Li2H6S3O [Cm] by HSE06+D3 → mean distance from O to its nearest neighbour 0.963 Å, mean distance from S to its nearest neighbour 1.355 Å
Sc4S7O [Cm] by r²SCAN → mean distance from O to its nearest neighbour 1.679 Å, mean distance from S to its nearest neighbour 2.288 Å
BaSr2NiS3O [C2/c] by GGA-PBEsol → mean distance from O to its nearest neighbour 2.411 Å, mean distance from S to its nearest neighbour 2.114 Å
LaAuO3 [P21/m] by r²SCAN → mean distance from O to its nearest neighbour 2.002 Å
Mg2S3O [P21] by r²SCAN → mean distance from O to its nearest neighbour 1.756 Å, mean distance from S to its nearest neighbour 1.969 Å
Ag4C2SO5 [Pm] by r²SCAN → mean distance from O to its nearest neighbour 1.275 Å, mean distance from S to its nearest neighbour 1.795 Å
SnTaNbS4O2 [Cm] by r²SCAN → mean distance from O to its nearest neighbour 2.017 Å, mean distance from S to its nearest neighbour 2.316 Å